DFT results

Compound & Symmetry & System & Theory & Theoretical band gap [eV] & lab value \\
\hline
GaAlAsSb & R3m, rhombohedral & ε$_{biax}$ = +2% in the (0001) plane & DFT-PBE & 0.00 & - \\
CuNi$_{4}$FeS$_{8}$ & F-43m, cubic & - & DFT-r2SCAN & 0.00 & - \\
gallium nitride & - & 10 GPa & PBE0@PBE & 4.01 & GaN (wurtzite, P63mc) at ambient pressure: band gap 3.4 eV (at Γ) \\
C$_{5}$Si$_{7}$ & P3m1, trigonal & sheared by +3.6% between the [1-100] and [0001] axes & GFN1-xTB (tight binding) & 0.00 & - \\
GeSiO$_{4}$ & P2, monoclinic & - & HSE06@PBE & 6.29 & - \\
SnMgO$_{2}$ & - & 2D sheet & HSE06@PBE & 3.36 & - \\
TaWCN & P-6, hexagonal & - & DFT-r2SCAN & 0.00 & - \\
wurtzite lithium fluoride & P6$_{3}$mc, hexagonal & - & GW (G0W0 from PBEsol) & 12.01 & LiF (Fm-3m): band gap 13.7 eV (single crystal, direct) \\
Cd3TeS2 & Cmc21 & +3.6% uniaxial strain along [100] & DFT-r2SCAN & 1.35 & - \\
ScGeSe$_{2}$I & I-4m2, tetragonal & - & HSEsol & 1.27 & - \\
HfSnSe$_{2}$Te$_{2}$ & P2/m, monoclinic & in the unit cell of HfPtSe$_{2}$Te$_{2}$ & rVV10 & 0.00 & - \\
PbSiGe2 & P-4m2 & P-4m2 order & DFT-PBEsol & 0.00 & - \\
Ga4P3Sb & Cm & - & DFT-PBEsol & 0.28 & - \\
RuIr$_{3}$Ni$_{2}$Si$_{3}$ & P3m1, trigonal & -3% uniaxial strain parallel to [0001] & DFT-r2SCAN & 0.00 & - \\
delafossite copper indium oxide & R-3m, rhombohedral & -1% uniaxial strain parallel to [0001] & DFT (LDA) & 0.26 & - \\
CdMg$_{3}$S$_{4}$ & Amm2, orthorhombic & - & HSE06@PBE & 3.58 & - \\